Relaxed structures from a DFT study of interstitial H near the interface of HfO2/SiO2 on Si0.75Ge0.25(001) strained to Si

They can include metastable forms and reference structures, such as a clean host or a free molecule. Learned potentials proposed many of the starting structures, and made any amorphous part.

A periodic cell (Ge22H5Hf33O130Si100, charge +1), relaxed in r2SCAN:
290
Lattice="10.8885 0 0 0 10.8885 0 1.0626 -0.3853 38.1647" pbc="T T T"
O 2.848 2.781 0.097
O 8.318 8.15 0.143
Si 4.058 3.876 0.209
Si 9.485 9.284 0.187
Si 1.599 1.762 0.319
Si 2.008 7.07 0.279
Si 4.078 9.406 0.266
Si 7.212 6.992 0.392
Si 7.513 1.817 0.472
Si 9.153 3.588 0.473
Ge 2.834 0.07 1.531
Si 0.254 8.152 1.486
Si 8.529 0.069 1.621
Si 5.687 2.79 1.595
Si 3.087 5.523 1.623
Ge 5.596 8.197 1.617
Ge 8.312 5.402 1.725
Ge 0.071 2.767 1.757
Si 4.302 1.392 2.92
Si 9.819 6.805 2.945
Ge 7.028 9.634 2.949
Ge 1.573 4.227 2.971
Si 1.526 9.535 2.959
Si 6.924 4.104 3.123
Si 4.344 6.824 3.098
Si 9.773 1.307 3.168
Ge 2.934 2.747 4.339
Ge 8.413 8.181 4.325
Si 5.624 0.064 4.352
Si 8.352 2.728 4.417
Si 0.223 5.522 4.407
Si 2.92 8.214 4.358
Si 0.266 -0.033 4.46
Si 5.659 5.488 4.499
Si 6.981 1.381 5.745
Si 9.766 4.106 5.745
Si 1.573 6.866 5.743
Si 4.292 9.577 5.743
Si 1.594 1.38 5.795
Si 4.263 4.117 5.761
Si 7.054 6.85 5.798
Si 9.746 9.533 5.764
Ge 8.361 0.018 7.128
Ge 5.601 2.729 7.13
Ge 2.903 5.475 7.143
Si 8.46 5.503 7.116
Si 5.674 8.232 7.13
Si 2.971 0.056 7.157
Si 0.211 2.739 7.153
Ge 11.077 8.161 7.158
Si 9.732 1.381 8.528
Si 1.535 4.116 8.549
Ge 7.071 4.115 8.458
Si 4.283 6.881 8.485
Ge 1.571 9.578 8.535
Si 4.302 1.374 8.588
Si 9.737 6.813 8.591
Si 7.014 9.553 8.557
Si 5.861 5.703 9.718
Si 5.686 0.027 9.938
Si 11.023 -0.007 9.907
Si 2.889 2.741 9.892
Si 8.382 8.21 9.933
Ge 8.351 2.709 9.961
Si 11.086 5.449 9.952
Ge 2.954 8.189 9.965
H 5.137 4.589 10.616
Si 1.52 1.361 11.163
Si 9.698 4.113 11.295
Si 1.547 6.811 11.323
Si 7.033 6.883 11.334
Si 4.367 9.567 11.298
Si 6.983 1.343 11.403
Si 9.695 9.552 11.368
Si 4.08 3.893 11.593
Ge 2.949 0.089 12.54
Ge 11.033 2.645 12.564
Ge 8.33 5.455 12.716
Si 11.086 8.174 12.697
Si 8.32 -0.024 12.811
Si 2.932 5.567 12.754
Ge 5.663 8.2 12.77
Si 5.654 2.655 12.863
Ge 1.547 4.043 13.909
Si 1.636 9.578 13.904
Si 9.752 1.304 14.09
Si 9.741 6.834 14.098
Si 4.266 1.268 14.156
Si 6.972 4.095 14.195
Si 4.238 6.905 14.217
Ge 7.031 9.512 14.374
Si 0.525 0.154 15.329
Si 2.625 2.482 15.275
Si 10.912 5.198 15.264
Si 8.7 2.949 15.353
Si 3.237 8.743 15.393
Si 5.827 5.745 15.485
Si 5.049 10.364 15.466
Si 8.253 7.818 15.652
O 1.534 1.367 15.763
O 9.807 4.087 15.809
O 7.055 6.74 15.893
H 0.809 5.803 16.358
O 3.043 3.304 16.6
O 8.159 2.173 16.678
O 11.169 10.214 16.722
O 2.445 8.612 16.846
H 5.297 -0.094 16.87
O 5.091 5.409 16.892
O 8.894 8.063 17.137
Si 1.255 9.34 17.713
O 6.457 3.543 18.028
Si 7.837 2.704 18.183
Si 2.575 3.369 18.155
O 1.049 3.961 18.245
O 10.017 5.89 18.156
Si 5.301 4.642 18.301
Si 9.769 7.475 18.391
O 11.201 8.228 18.406
O 9.209 3.454 18.656
O 2.671 1.884 18.752
O 3.812 4.209 18.811
Si 10.484 4.476 18.831
O 1.954 10.254 18.841
O 7.413 1.493 19.134
O 5.948 5.563 19.457
Si 2.056 0.742 19.705
O 8.978 7.715 19.804
O 11.441 1.26 20.055
O 6.65 10.056 20.145
Si 7.513 0.531 20.422
O 10.711 4.731 20.393
O 9.113 0.252 20.583
O 2.92 0.551 21.045
Si 6.383 5.179 20.979
Si 10.371 1.02 21.221
O 7.825 4.513 21.232
Si 9.184 7.98 21.401
Hf 5.986 8.792 21.491
O 5.276 4.146 21.595
O 6.384 6.653 21.673
O 10.365 8.938 21.729
O 7.066 1.195 21.814
O 3.241 5.74 21.823
Hf 9.702 4.449 22.011
O 4.134 8.213 22.027
O 10.017 2.406 22.058
O 9.309 6.569 22.248
O 7.851 8.569 22.228
O 2.849 3.122 22.326
O 1.538 7.679 22.31
Si 3.88 4.35 22.355
O 11.015 0.263 22.501
Si 3.003 7.169 22.528
O 5.37 10.272 22.744
Hf 3.145 1.017 22.962
O 11.284 4.801 23.308
Hf 0.681 9.216 23.284
Hf 7.573 6.632 23.508
O 2.57 9.937 23.451
Hf 6.569 0.836 23.707
O 4.897 1.949 23.751
O 1.578 1.796 23.89
O 3.829 4.587 24.011
O 6.461 4.999 23.976
Hf 10.423 1.521 24.127
O 8.851 4.851 24.111
O 8.398 1.97 24.166
O 3.338 7.195 24.203
O 5.868 7.609 24.196
Hf 1.836 3.812 24.336
Hf 4.423 9.183 24.295
O 11.454 7.811 24.819
Hf 10.422 6.017 24.9
O 10.626 10.583 24.896
O 8.726 7.442 24.954
Hf 5.029 5.911 25.142
O 6.209 10.133 25.056
O 3.704 0.323 25.212
Hf 7.491 3.593 25.173
O 10.99 3.06 25.418
O 1.373 5.464 25.629
O 6.573 1.657 25.712
Hf 4.534 2.187 25.887
O 2.707 2.994 26.058
O 5.577 3.999 26.086
Hf 2.146 7.302 26.171
O 3.705 8.758 26.193
O 6.693 6.255 26.477
O 3.751 6.01 26.667
O 8.591 9.755 26.685
O 9.782 5.978 26.772
Hf 6.806 -0.263 26.923
Hf 8.288 7.573 26.948
O 1.444 0.76 27.008
O 1.269 9.103 27.027
Hf 10.509 10.404 26.951
O 7.987 3.742 27.064
Hf 3.007 10.459 27.065
O 9.913 1.438 27.188
Hf 0.928 2.7 27.317
O 4.681 0.87 27.511
O 6.487 8.793 27.716
Hf 6.5 4.901 28.049
O 1.932 6.885 28.23
O 9.963 7.929 28.181
O 7.257 1.115 28.353
O 10.38 3.896 28.362
Hf 8.866 2.478 28.534
O 2.233 3.773 28.478
O 4.896 3.646 28.605
Hf 3.368 5.455 28.65
O 8.012 6.157 28.707
Hf 9.945 5.838 28.91
O 5.214 6.368 29.006
O 2.759 9.703 29.023
O 10.609 10.318 29.034
Hf 0.824 8.496 29.135
Hf 5.589 1.864 29.36
O 0.915 1.85 29.506
Hf 5.759 8.307 29.547
O 7.289 3.454 29.56
O 5.399 10.46 29.812
O 3.722 1.488 30.056
O 11.058 6.922 30.275
O 9.266 1.865 30.432
Hf 2.348 2.95 30.357
O 2.896 5.096 30.538
O 7.376 8.189 30.526
Hf 10.89 0.474 30.742
Hf 3.597 10.342 30.673
O 9.527 4.651 30.893
O 4.392 8.449 31.045
O 0.914 9.346 31.044
O 5.844 2.485 31.394
Hf 7.919 3.226 31.547
O 1.939 0.842 31.76
O 1.046 3.672 31.809
Si 10.567 4.489 32.109
Si 7.701 8.391 32.094
O 3.493 3.364 32.228
O 7.065 4.913 32.227
Hf 11.153 7.851 32.29
O 9.872 0.077 32.435
O 2.382 7.196 32.417
O 9.161 7.831 32.369
O 7.449 9.939 32.468
Hf 2.503 5.168 32.61
Si 4.824 2.584 32.666
O 7.798 1.694 32.794
O 11.223 5.797 32.78
O 6.488 7.577 32.91
O 3.206 9.822 32.857
Si 8.398 0.231 33.075
Si 2.742 0.46 33.145
O 4.255 1.105 33.051
O 4.713 5.926 33.096
Hf 4.046 7.936 33.109
O 9.747 3.571 33.211
Si 6.363 5.923 33.238
O 5.435 3.308 33.998
O 11.199 8.705 34.086
O 1.92 0.768 34.466
O 2.424 5.173 34.578
O 8.255 0.047 34.702
O 7.176 5.826 34.655
Si 9.969 3.422 34.866
O 3.408 7.591 34.974
O 11.496 2.874 35.214
O 8.782 2.494 35.421
O 9.63 4.9 35.417
O 9.254 7.458 35.401
O 3.48 2.535 35.49
Si 5.107 2.787 35.519
Si 10.756 8.124 35.511
Si 1.947 1.955 35.575
Si 8.483 6.048 35.602
Si 2.43 6.429 35.589
Si 7.796 1.226 35.702
O 6.184 1.555 35.67
O 11.815 6.963 35.896
O 5.444 3.786 36.773
O 10.812 9.207 36.761
O 1.853 1.27 37.047
O 2.847 5.856 37.064
O 7.872 5.977 37.112
O 8.117 0.761 37.213
H 5.796 9.597 37.23
H 10.73 3.652 37.333
O 4.024 7.923 37.965

A periodic cell (Ge22H5Hf33O130Si100, charge -1), relaxed in r2SCAN:
290
Lattice="10.8885 0 0 0 10.8885 0 1.0626 -0.3853 38.1647" pbc="T T T"
O 2.84 2.763 0.057
O 8.308 8.129 0.105
Si 4.044 3.861 0.227
Si 9.47 9.268 0.206
Si 1.592 1.747 0.33
Si 1.993 7.058 0.301
Si 4.063 9.386 0.282
Si 7.199 6.98 0.403
Si 7.497 1.8 0.494
Si 9.137 3.567 0.488
Ge 2.821 0.054 1.543
Si 0.237 8.137 1.504
Si 8.507 0.046 1.639
Si 5.671 2.772 1.61
Si 3.064 5.503 1.641
Ge 5.583 8.179 1.63
Ge 8.297 5.388 1.732
Ge 0.064 2.752 1.765
Si 4.288 1.374 2.939
Ge 1.553 4.208 3.001
Si 9.799 6.788 2.964
Si 1.513 9.52 2.976
Ge 7.015 9.607 2.975
Si 6.913 4.088 3.137
Si 4.33 6.805 3.112
Si 9.762 1.289 3.177
Si 5.605 0.038 4.37
Ge 2.928 2.733 4.362
Si 8.34 2.706 4.432
Si 0.193 5.504 4.432
Si 2.903 8.196 4.375
Ge 8.399 8.158 4.357
Si 5.649 5.474 4.512
Si 0.25 10.839 4.477
Si 1.582 1.365 5.808
Si 6.971 1.352 5.755
Si 4.257 4.107 5.782
Si 9.729 4.094 5.782
Si 7.036 6.828 5.831
Si 1.544 6.854 5.757
Si 4.28 9.548 5.769
Si 9.735 9.518 5.79
Ge 5.609 2.71 7.135
Ge 2.891 5.481 7.147
Si 2.958 0.037 7.171
Ge 8.337 -0.015 7.159
Si 0.202 2.729 7.164
Si 8.417 5.478 7.176
Ge 11.048 8.135 7.193
Si 5.659 8.207 7.167
Si 9.727 1.363 8.533
Si 1.544 4.101 8.544
Ge 7.002 4.113 8.52
Si 4.305 6.825 8.516
Si 4.289 1.371 8.582
Si 9.681 6.817 8.641
Si 7.025 9.493 8.606
Ge 1.558 9.562 8.551
Si 5.699 0.035 9.918
Si 11.006 -0.023 9.925
Si 2.945 2.788 9.904
Si 5.593 5.439 9.878
Si 11.101 5.457 9.931
Ge 8.361 2.709 9.957
Ge 2.97 8.177 9.959
Si 8.238 8.062 10.059
Si 1.537 1.385 11.116
Si 4.312 4.12 11.349
Si 9.738 4.115 11.279
Si 1.556 6.809 11.328
Si 9.649 9.499 11.342
Si 4.367 9.601 11.281
Si 7.002 1.341 11.398
Si 6.747 6.601 11.537
Ge 2.947 0.127 12.499
Ge 11.076 2.658 12.537
H 5.816 5.654 12.506
Ge 8.422 5.442 12.734
Si 2.987 5.549 12.693
Si 11.1 8.194 12.68
Si 8.347 -0.02 12.798
Si 5.677 2.743 12.755
Ge 5.646 8.287 12.786
Ge 1.575 4.08 13.877
Si 1.66 9.601 13.876
Si 4.301 1.332 14.061
Si 9.785 1.325 14.058
Si 9.79 6.853 14.105
Si 7.016 4.091 14.164
Si 4.233 6.934 14.186
Ge 7.042 9.568 14.383
Si 2.653 2.502 15.214
Si 0.557 0.183 15.289
Si 8.729 2.962 15.332
Si 10.943 5.199 15.255
Si 5.853 5.76 15.412
Si 3.26 8.766 15.367
Si 5.045 10.433 15.426
Si 8.256 7.839 15.615
O 1.582 1.379 15.749
O 9.84 4.091 15.838
O 7.069 6.756 15.88
H 0.836 5.776 16.37
O 3.079 3.3 16.573
O 8.223 2.172 16.686
O 11.181 10.264 16.71
H 5.247 0.023 16.828
O 2.461 8.658 16.843
O 5.138 5.407 16.852
O 8.887 8.072 17.133
Si 1.261 9.375 17.677
Si 2.615 3.38 18.111
O 6.504 3.556 18.055
Si 7.884 2.715 18.162
O 10.045 5.912 18.18
O 1.09 3.973 18.255
Si 5.334 4.656 18.25
Si 9.783 7.502 18.358
O 11.204 8.27 18.397
O 9.243 3.466 18.689
O 2.703 1.907 18.754
O 3.851 4.217 18.785
Si 10.521 4.489 18.809
O 1.944 10.27 18.851
O 7.46 1.512 19.14
O 5.955 5.58 19.441
Si 2.067 0.764 19.677
O 9 7.733 19.802
O 0.572 1.3 20.056
O 6.675 10.074 20.147
Si 7.54 0.55 20.413
O 10.743 4.737 20.389
O 9.135 0.254 20.611
O 2.925 0.571 21.036
Si 6.382 5.186 20.95
Si 10.397 1.036 21.214
O 7.827 4.537 21.248
Si 9.193 7.985 21.389
Hf 5.999 8.793 21.458
O 5.28 4.154 21.589
O 6.372 6.654 21.669
O 7.081 1.208 21.811
O 3.246 5.754 21.822
O 10.352 8.955 21.768
Hf 9.719 4.463 21.976
O 10.029 2.414 22.07
O 4.148 8.227 22.056
O 7.847 8.559 22.218
O 2.846 3.139 22.324
Si 3.885 4.361 22.343
O 9.325 6.577 22.25
O 1.546 7.696 22.31
O 11.058 0.282 22.494
Si 3.009 7.18 22.53
O 5.397 10.266 22.732
Hf 3.141 1.029 22.937
O 11.288 4.81 23.308
Hf 0.691 9.233 23.286
Hf 7.574 6.621 23.485
O 2.586 9.951 23.451
Hf 6.576 0.84 23.69
O 4.898 1.947 23.738
O 1.59 1.811 23.898
O 3.837 4.593 24.005
O 6.463 4.994 23.98
Hf 10.433 1.537 24.112
O 8.854 4.855 24.115
O 8.406 1.971 24.171
O 3.338 7.197 24.207
O 5.875 7.6 24.206
Hf 1.843 3.824 24.329
Hf 4.438 9.182 24.278
O 11.456 7.824 24.82
Hf 10.423 6.028 24.886
O 8.719 7.442 24.944
O 10.63 10.597 24.89
O 6.217 10.136 25.049
Hf 5.034 5.912 25.143
O 3.715 0.328 25.221
Hf 7.5 3.597 25.169
O 10.995 3.066 25.417
O 1.372 5.474 25.625
O 6.574 1.661 25.704
Hf 4.536 2.187 25.875
O 2.713 3.005 26.058
O 5.583 4.001 26.092
Hf 2.151 7.309 26.166
O 3.711 8.763 26.185
O 6.693 6.262 26.484
O 3.753 6.013 26.665
O 8.598 9.76 26.68
O 9.784 5.988 26.764
Hf 6.814 -0.253 26.912
Hf 8.292 7.575 26.938
Hf 10.518 10.411 26.944
O 1.452 0.766 27.004
O 1.276 9.111 27.026
O 7.991 3.747 27.063
Hf 3.017 10.464 27.06
O 9.92 1.443 27.19
Hf 0.935 2.705 27.312
O 4.687 0.882 27.511
O 6.486 8.809 27.713
Hf 6.504 4.904 28.049
O 1.941 6.896 28.228
O 9.967 7.936 28.177
O 7.262 1.123 28.347
O 10.385 3.904 28.355
Hf 8.873 2.486 28.534
O 2.234 3.782 28.474
O 4.898 3.661 28.615
Hf 3.373 5.462 28.65
O 8.017 6.161 28.705
Hf 9.95 5.845 28.906
O 5.218 6.379 29.004
O 2.766 9.712 29.025
O 10.614 10.325 29.028
Hf 0.827 8.501 29.134
Hf 5.592 1.87 29.36
O 0.918 1.857 29.501
Hf 5.756 8.319 29.543
O 7.294 3.458 29.558
O 5.406 10.478 29.819
O 3.721 1.498 30.048
O 11.063 6.924 30.267
O 9.274 1.871 30.427
Hf 2.35 2.959 30.355
O 2.897 5.101 30.535
O 7.374 8.193 30.518
Hf 10.893 0.479 30.74
Hf 3.602 10.354 30.677
O 9.53 4.657 30.886
O 4.394 8.46 31.041
O 0.907 9.349 31.042
O 5.841 2.496 31.391
Hf 7.921 3.233 31.551
O 1.939 0.844 31.752
O 1.044 3.675 31.805
Si 10.566 4.491 32.107
Si 7.702 8.39 32.089
O 3.492 3.367 32.223
O 7.061 4.92 32.215
O 9.162 7.827 32.35
Hf 11.155 7.858 32.302
O 9.871 0.082 32.428
O 2.382 7.2 32.412
O 7.455 9.938 32.459
Hf 2.503 5.171 32.616
Si 4.823 2.589 32.668
O 7.794 1.69 32.773
O 11.224 5.8 32.774
O 6.489 7.579 32.903
O 3.2 9.824 32.852
O 4.253 1.101 33.026
Si 8.398 0.233 33.075
Si 2.738 0.464 33.143
O 4.712 5.931 33.086
Hf 4.042 7.938 33.118
O 9.738 3.574 33.2
Si 6.362 5.925 33.237
O 5.432 3.308 33.998
O 11.18 8.715 34.084
O 1.911 0.769 34.456
O 2.431 5.178 34.573
O 7.174 5.824 34.646
O 8.249 0.05 34.695
Si 9.963 3.421 34.869
O 3.402 7.589 34.967
O 11.493 2.872 35.191
O 8.769 2.491 35.395
O 9.624 4.902 35.4
O 9.244 7.456 35.378
O 3.474 2.532 35.46
Si 5.101 2.786 35.53
Si 10.741 8.127 35.519
Si 1.942 1.951 35.581
Si 8.475 6.048 35.61
Si 2.425 6.428 35.601
Si 7.79 1.224 35.711
O 6.177 1.548 35.651
O 11.803 6.957 35.858
O 5.437 3.78 36.775
O 10.807 9.197 36.765
O 1.848 1.262 37.038
O 2.828 5.855 37.066
O 7.86 5.971 37.105
O 8.116 0.761 37.209
H 5.774 9.573 37.235
H 10.687 3.606 37.325
O 4.013 7.901 37.961

A periodic cell (Ge22H5Hf33O130Si100, charge +1), relaxed in HSE06:
290
Lattice="10.8885 0 0 0 10.8885 0 1.0626 -0.3853 38.1647" pbc="T T T"
O 2.838 2.769 0.121
Si 4.044 3.862 0.226
O 8.307 8.145 0.169
Si 9.476 9.272 0.204
Si 1.593 1.748 0.333
Si 1.997 7.068 0.288
Si 4.065 9.4 0.28
Si 7.202 6.987 0.405
Si 7.496 1.805 0.493
Si 9.131 3.57 0.497
Ge 2.824 0.062 1.549
Si 0.243 8.141 1.499
Si 8.514 0.055 1.634
Si 5.672 2.78 1.611
Si 3.068 5.514 1.632
Ge 5.58 8.185 1.629
Ge 8.296 5.392 1.739
Ge 0.058 2.753 1.767
Si 4.292 1.382 2.936
Ge 1.55 4.221 2.983
Si 9.807 6.795 2.955
Si 1.512 9.525 2.967
Ge 7.014 9.621 2.961
Si 6.904 4.095 3.133
Si 4.327 6.81 3.107
Si 9.759 1.294 3.175
Ge 2.922 2.744 4.342
Ge 8.398 8.165 4.335
Si 5.609 0.049 4.364
Si 8.335 2.717 4.414
Si 0.195 5.512 4.425
Si 2.905 8.206 4.36
Si 0.252 -0.045 4.465
Si 5.643 5.479 4.509
Si 6.975 1.367 5.743
Si 1.558 6.861 5.74
Si 4.278 9.56 5.75
Si 1.581 1.374 5.789
Si 4.249 4.11 5.769
Si 9.72 4.102 5.757
Si 7.036 6.837 5.811
Si 9.735 9.521 5.766
Si 2.958 0.047 7.149
Ge 8.353 0.005 7.13
Ge 5.603 2.719 7.121
Si 11.071 2.731 7.129
Ge 2.898 5.487 7.141
Si 5.655 8.216 7.139
Si 8.407 5.48 7.153
Ge 11.062 8.149 7.161
Si 9.734 1.371 8.52
Si 1.498 4.122 8.501
Ge 7.001 4.109 8.511
Si 4.301 6.852 8.506
Ge 1.561 9.576 8.528
Si 4.294 1.37 8.564
Si 9.711 6.804 8.589
Si 7.003 9.54 8.554
Si 2.878 2.766 9.824
Si 5.673 0.019 9.925
Si 11.035 0.004 9.908
Ge 8.363 2.711 9.942
Si 5.673 5.529 9.874
Si 11.079 5.451 9.936
Ge 2.953 8.188 9.944
Si 8.356 8.188 9.937
Si 1.549 1.389 11.145
Si 4.088 4.341 11.103
Si 9.708 4.11 11.283
Si 1.527 6.833 11.306
Si 6.991 6.837 11.297
Si 9.701 9.537 11.348
Si 4.375 9.551 11.287
Si 7.05 1.286 11.369
H 4.852 3.345 12.129
Ge 2.974 0.097 12.511
Ge 11.05 2.65 12.549
Ge 8.344 5.467 12.688
Si 2.924 5.587 12.71
Si 11.084 8.182 12.687
Si 8.357 -0.056 12.811
Ge 5.683 8.188 12.754
Si 5.883 2.488 13.006
Ge 1.58 4.052 13.872
Si 1.657 9.581 13.877
Si 9.78 1.299 14.073
Si 9.753 6.829 14.089
Si 4.279 1.239 14.166
Si 7.046 4.115 14.22
Si 4.247 6.899 14.186
Ge 7.045 9.493 14.361
Si 10.952 5.2 15.241
Si 0.557 0.158 15.301
Si 2.649 2.5 15.254
Si 8.761 2.945 15.36
Si 3.247 8.729 15.367
Si 5.831 5.744 15.476
Si 5.065 10.332 15.46
Si 8.263 7.808 15.643
O 1.566 1.373 15.711
O 9.871 4.074 15.799
O 7.06 6.736 15.87
H 0.832 5.818 16.339
O 3.043 3.31 16.588
O 8.201 2.175 16.677
O 11.204 10.234 16.7
O 2.459 8.616 16.822
H 5.309 -0.129 16.864
O 5.107 5.403 16.884
O 8.901 8.054 17.127
Si 1.278 9.352 17.692
O 6.48 3.541 18.005
Si 2.585 3.373 18.145
Si 7.862 2.711 18.175
O 1.07 3.98 18.249
O 10.052 5.906 18.154
Si 5.321 4.632 18.289
Si 9.789 7.487 18.38
O 11.214 8.249 18.379
O 9.223 3.477 18.642
O 2.665 1.888 18.737
O 3.835 4.195 18.793
Si 10.503 4.49 18.828
O 1.979 10.258 18.823
O 7.439 1.507 19.131
O 5.963 5.546 19.451
Si 2.064 0.743 19.692
O 9.009 7.73 19.796
O 0.557 1.24 20.047
O 6.655 10.07 20.132
Si 7.521 0.538 20.416
O 10.711 4.73 20.391
O 9.118 0.256 20.585
O 2.929 0.568 21.029
Si 6.383 5.181 20.979
Si 10.379 1.018 21.217
O 7.819 4.518 21.247
Si 9.191 7.979 21.396
Hf 5.989 8.797 21.472
O 5.269 4.161 21.597
O 6.378 6.657 21.662
O 7.068 1.196 21.805
O 3.239 5.755 21.831
O 10.36 8.935 21.759
O 10.028 2.406 22.05
Hf 9.702 4.452 22.009
O 4.145 8.221 22.022
O 9.306 6.567 22.235
O 7.849 8.559 22.206
O 2.852 3.14 22.332
O 1.552 7.701 22.309
Si 3.879 4.367 22.361
O 11.022 0.266 22.498
Si 3.012 7.186 22.53
O 5.398 10.26 22.744
Hf 3.138 1.03 22.949
O 11.272 4.799 23.314
Hf 0.693 9.227 23.291
O 2.587 9.952 23.443
Hf 7.571 6.637 23.499
Hf 6.574 0.842 23.699
O 4.89 1.936 23.742
O 1.577 1.812 23.877
O 3.832 4.6 24.012
O 6.465 5.01 23.985
Hf 10.43 1.534 24.118
O 8.849 4.86 24.106
O 8.401 1.982 24.163
O 3.346 7.212 24.202
O 5.872 7.61 24.202
Hf 1.837 3.823 24.342
Hf 4.433 9.194 24.298
O 11.457 7.821 24.82
Hf 10.42 6.027 24.898
O 8.725 7.436 24.949
O 10.635 10.604 24.897
O 6.213 10.15 25.06
O 3.705 0.326 25.224
Hf 7.49 3.604 25.179
Hf 5.035 5.915 25.152
O 11 3.058 25.42
O 1.371 5.477 25.619
O 6.571 1.672 25.694
Hf 4.533 2.185 25.876
O 2.708 2.998 26.053
O 5.577 4.003 26.089
Hf 2.149 7.31 26.174
O 3.702 8.769 26.191
O 6.693 6.261 26.487
O 3.749 6.022 26.669
O 8.602 9.76 26.685
O 9.782 5.988 26.771
Hf 6.819 -0.256 26.924
Hf 8.295 7.574 26.95
O 1.451 0.766 27.019
O 1.274 9.112 27.034
Hf 10.52 10.42 26.953
O 7.979 3.746 27.072
Hf 3.011 10.464 27.075
O 9.924 1.449 27.203
Hf 0.93 2.703 27.323
O 4.686 0.887 27.508
O 6.503 8.809 27.725
Hf 6.505 4.911 28.059
O 1.935 6.891 28.228
O 9.969 7.924 28.185
O 7.255 1.129 28.347
O 10.38 3.904 28.364
Hf 8.866 2.489 28.541
O 2.237 3.774 28.481
O 4.903 3.667 28.623
Hf 3.371 5.459 28.652
O 8.018 6.166 28.707
Hf 9.951 5.848 28.91
O 5.211 6.385 29.007
O 2.764 9.707 29.033
O 10.616 10.318 29.031
Hf 0.826 8.501 29.137
Hf 5.59 1.873 29.362
O 0.916 1.857 29.52
O 7.291 3.456 29.57
Hf 5.766 8.321 29.554
O 5.398 10.469 29.805
O 3.727 1.497 30.061
O 11.059 6.927 30.276
O 9.26 1.86 30.431
Hf 2.351 2.958 30.363
O 2.89 5.094 30.537
O 7.377 8.206 30.538
Hf 10.887 0.474 30.743
Hf 3.605 10.354 30.681
O 9.537 4.636 30.917
O 0.899 9.347 31.044
O 4.408 8.47 31.058
O 5.852 2.481 31.406
Hf 7.924 3.227 31.558
O 1.943 0.835 31.763
O 1.061 3.675 31.824
Si 10.581 4.483 32.128
Si 7.711 8.399 32.103
O 3.507 3.376 32.222
O 7.071 4.91 32.248
Hf 11.157 7.851 32.297
O 9.877 0.085 32.439
O 2.395 7.202 32.422
O 9.169 7.837 32.366
O 7.462 9.942 32.486
Hf 2.514 5.176 32.613
Si 4.826 2.586 32.671
O 7.813 1.698 32.802
O 11.238 5.799 32.776
O 6.505 7.579 32.917
O 3.214 9.83 32.861
O 4.248 1.111 33.048
Si 8.409 0.237 33.086
Si 2.741 0.462 33.149
O 4.73 5.941 33.105
Hf 4.056 7.942 33.118
O 9.774 3.572 33.239
Si 6.377 5.93 33.25
O 5.425 3.3 34.011
O 11.191 8.698 34.097
O 1.919 0.772 34.467
O 2.436 5.188 34.579
O 8.264 0.052 34.711
O 7.186 5.834 34.665
Si 9.983 3.418 34.892
O 3.421 7.598 34.981
O 11.507 2.871 35.247
O 8.799 2.484 35.437
O 9.627 4.89 35.443
O 9.266 7.446 35.419
O 3.485 2.516 35.506
Si 5.108 2.774 35.532
Si 10.761 8.119 35.525
Si 1.952 1.942 35.593
Si 8.487 6.044 35.62
Si 2.444 6.438 35.593
Si 7.805 1.226 35.713
O 6.195 1.554 35.671
O 11.831 6.971 35.9
O 5.437 3.763 36.793
O 10.808 9.192 36.78
O 1.862 1.246 37.056
O 2.852 5.864 37.068
O 7.868 5.979 37.123
O 8.109 0.765 37.226
H 5.782 9.59 37.244
H 10.697 3.628 37.351
O 4.004 7.927 37.987
